| crystal | case | method | absolute frequency of the imaginary mode [cm⁻¹] | length of the extra copper-oxygen bond connecting the two reaction partners [Å] | Mayer bond order of the additional Cu–O bond between the two reactants | q$_{Hirshfeld}$ (first reactant fragment) [e] | total spin population on the atoms of the first reactant |
|---|---|---|---|---|---|---|---|
| transition state of the gas-phase abstraction Cu(P(CH3)3)(acac) + O → Cu(CH3C(O)CHC(CH2)O)(P(CH3)3) + OH | triplet path; acac: acetylacetonate | ωB97X-D3(BJ) | 2048 | 1.90 | 0.77 | 0.40 | 1.26 |